Simulation summary

Within PBEsol, orthorhombic PtGe<sub>2</sub>Se<sub>3</sub> (Immm) is found to have an E<sub>f</sub> of -0.2 eV/atom.
orthorhombic Cu<sub>3</sub>Zn<sub>5</sub>O<sub>8</sub> (Amm2) was studied in MACE-MPA-0 (machine-learned potential), where its E<sub>f</sub> equals -1.2 eV/atom.